AgSnF6 (space group P-1), neutral F monovacancy (site 3 of 3), 32-atom host supercell | HSE06 hybrid DFT | density of states within about 0.4 eV of the Fermi energy: 0.330 states/eV per atom